Simulation summary

crystal & symmetry & method & K_0 [GPa] \\
\hline
Sc2NiAg & No. 123 & DFT-PBEsol & 102 \\
Nb3Rh & No. 225 & PET-OMAD-S (machine-learned potential) & 192 \\